Within PBEsol on HSE06 geometries, scandium at the aluminum position paired with interstitial nitrogen in wurtzite aluminum nitride (P6_3mc) (charge +2, spin 1/2, about Cs symmetry, nucleus: Al with 4 N at 1.85 to 1.95 Å, 4.49 Å from the atom with the most spin, mean of 2 alike) (remark: the isotropic part lacks core polarization) is found to have a ²⁷Al isotropic hyperfine coupling constant of 3.67 MHz and an axial part b of the aluminum-27 hyperfine interaction (A∥ = A_iso + 2b) of 0.64 MHz.